Simulation summary

Zn5SeTe4(11-20) (space group No. 160), 6.4 Å thick film / r²SCAN+D3(BJ) / conduction band minimum below the vacuum level 3.55 eV
Cu4In3AlO8 (space group P2/m) / PBEsol / formation energy from the elements -1.38 eV per atom
CuPt-ordered InGaSb2 (space group R3m), (11-20) surface, 11.4 Å film / PBE / surface energy σ 0.37 J m⁻²
KSrVO4 (space group Pnma) / AM05 (remark: doubtful: it includes the strain energy of another functional's geometry) / formation energy from the elements -2.73 eV per atom
CuNiHf2(010) (space group No. 38), 9.7 Å thick film / PBEsol / work function φ 3.75 eV
LaYTa2O8 (space group Cm) / SevenNet-0 (machine-learned potential) / formation energy from the elements -3.21 eV per atom
Cu3Co(110) (space group No. 47), 6.1 Å thick film / PET-OMat-S (machine-learned potential) / surface energy σ 1.57 J m⁻²
SnTiSe4 (space group No. 10), two-dimensional structure, layer count 1 / PBEsol / work function φ 5.76 eV
In2Ni(101) (space group No. 140), 8.4 Å thick film / PBE (remark: doubtful) / average DOS within approximately ±0.2 eV of the Fermi level 0.626 states/eV per atom
AlInN2 (space group No. 156), neutral aluminum on the indium site (site 2 of 4), 48-site supercell / PBE / average outward displacement of the defect's nearest neighbors -0.218 angstrom / maximum host-atom displacement 0.272 angstrom
MoTiS2Se2 (space group No. 156), neutral molybdenum vacancy (next to 3 S and 3 Se), 36-site supercell / PBE+D3(BJ) / average DOS within approximately ±0.4 eV of the Fermi level 0.495 states/eV per atom
NiPdGeSi (space group No. 4) / r2SCAN / mean atomic volume 14.2 Å3/atom
Al5P2As3 (space group R3m), (11-20) surface, 5.9 Å film / PBEsol / surface energy σ 0.92 J m⁻²
HfSnS2Se2 (space group Pm), sheet, 2 layers / HSE06 / computed smallest valence-to-conduction band gap at the same k-point 1.083 eV
Mn2Sb(100) (space group No. 129), 9.7 Å thick film / PBEsol (remark: not the ground state; doubtful: the cells may differ in a second way, such as a distortion that only some of them made, so their differences needn't come from the stated change) / work function φ 4.26 eV
Pd2Ni5 (space group C2/m) / MEAM (force field) / Voigt–Reuss–Hill shear modulus 70.35 GPa / Young's modulus E in the Hill approximation 187.5 GPa
NaCl-type BaO(001), 11.2 Å thick film / PBEsol / conduction band minimum below the vacuum level 1.01 eV; vs measured: BaO (Fm-3m): electron affinity 1.3 eV
MoS2, two-dimensional structure / HSEsol / ionisation energy 6.41 eV
ThPtSn (space group F-43m), Zr substituting for Th, 1 in 8 / r²SCAN+D3(BJ)-ATM / computed largest spacing between adjacent energy levels near the Fermi level 0.874 eV / computed occupied-unoccupied gap 0.874 eV
TiPtSi2, (010) film, about 11 Å thick (on the ordered crystal's own axes) / PBEsol / average DOS within approximately ±0.2 eV of the Fermi level 0.756 states/eV per atom
pyrite PdSe2, cobalt on the palladium site, sublattice concentration 1/8 / PBEsol / lattice parameter a 6.097 angstrom / ⟨dNN⟩ (dopant site, 6-fold coordination) 2.388 angstrom / ΔV/V (per-atom volumes) -2.680 %
L21 SnCo2V(110), 4.3 Å thick film / PBE (remark: doubtful) / average DOS within approximately ±0.2 eV of the Fermi level 1.348 states/eV per atom / largest on-site spin moment 0.033 μ_B
wurtzite GaAs(11-20) (space group No. 186), 12.2 Å thick film / PBE / conduction band minimum below the vacuum level 4.02 eV; vs measured: GaAs (cubic, F-43m): electron affinity 4.07 eV
WC-type VN(11-20) (space group No. 187), 5.5 Å thick film / PBEsol (remark: doubtful: it includes the strain energy of another functional's geometry) / surface energy σ 3.49 J m⁻²